Computed values

rSCAN gives cubic Li2CdIn (F-43m) an electronic DOS in a window of about ±0.2 eV centered on the Fermi energy of 0.249 states/eV per atom and a Fermi velocity averaged over the Fermi surface of 11.26 10⁵ m/s.
DFT (PBEsol) gives GaAl4As4Sb (Imm2) a harmonic mean of the directional hole effective masses of 0.195 m_e, an isotropic shear modulus μ (Hill approximation) of 37.02 GPa, a Young's modulus (Voigt–Reuss–Hill average) of 93.81 GPa, a Voigt-Reuss-Hill Poisson ratio ν_VRH of 0.267 and an empirically predicted hardness HV of 5.591 GPa.
HSE06 hybrid DFT predicts that tetragonal ScNbMoGa (P4mm) has a frequency of the lowest Γ-point optical mode (negative values denote imaginary frequencies) of 103.1 cm⁻¹.
GFN1-xTB (tight binding) predicts that tetragonal InAl2P3 (I-4m2) has a volume per atom of 23 A^3/atom.
HISS gives monoclinic V3Zn6Al2Ga (C2/m) (at p = 2 GPa) an electronic DOS in a window of about ±0.4 eV centered on the Fermi energy of 0.207 states/eV per atom.
HSE06 hybrid DFT predicts that tetragonal IrTaO4 (I4_1md) has a calculated Eg of 2.5 eV.
r2SCAN meta-GGA gives cubic Gd3ScO (Pm-3m) (at p = 6 GPa) (remark: not the ground state) a net magnetization of 4.5 Bohr magnetons per atom.
PET-OMat-S+D3(BJ) (machine-learned potential) gives monoclinic Te4Sb3AsSe2 (Cm) an isotropic shear modulus μ (Hill approximation) of 17.74 GPa, a Young's modulus (Voigt–Reuss–Hill average) of 45.13 GPa and a Voigt-Reuss-Hill Poisson ratio ν_VRH of 0.272.
HLE16 gives trigonal MgZn2Te3 (P3m1) a calculated Eg of 2.2 eV.
HSE12 gives cubic HfCo2Ga (Fm-3m) (-3% [111] uniaxial strain) an electronic DOS in a window of about ±0.2 eV centered on the Fermi energy of 0.323 states/eV per atom, a spin polarization near the Fermi level of -40.19 % and a largest atomic spin magnetic moment of 1.820 μ_B.
GFN1-xTB (tight binding) gives rhombohedral Pt3Se4S4 (R3) a volume per atom of 18 A^3/atom.
HSE06 hybrid DFT predicts that trigonal NiCuAs2 (P-3m1) has a frequency of the lowest Γ-point optical mode (negative values denote imaginary frequencies) of 94.86 cm⁻¹.
HSE06 hybrid DFT predicts that MgZr2Ge (P4/mmm) has an electronic DOS in a window of about ±0.2 eV centered on the Fermi energy of 0.652 states/eV per atom, a Fermi velocity averaged over the Fermi surface of 4.343 10⁵ m/s, an isotropic shear modulus μ (Hill approximation) of 48.50 GPa, a Young's modulus (Voigt–Reuss–Hill average) of 124.9 GPa, a second-order elastic constant C11 of 139.1 GPa and a second-order elastic constant C12 of 77.58 GPa.
DFT (PBEsol) predicts that rhombohedral MgHfO3 (R-3) (fixed CdHfO3 cell) (remark: without LO-TO splitting) has a highest optical phonon frequency at Γ of 594 cm⁻¹.
DFT (PBEsol) gives CuTiF6 (Fm-3m) a formation energy of -2.7 eV atom⁻¹.
DFT (PBEsol) gives orthorhombic BaSrIn2N2 (Imma) an electronic DOS in a window of about ±0.4 eV centered on the Fermi energy of 0.215 states/eV per atom.